Simulation summary

Task: estimate the r²SCAN result for Ca3RhSn3 (C2/m).
Answer: bulk modulus B 53 GPa

Q: What does r²SCAN give for Pd5MnSb (P4/mmm)?
A: The bulk modulus B is 148 GPa.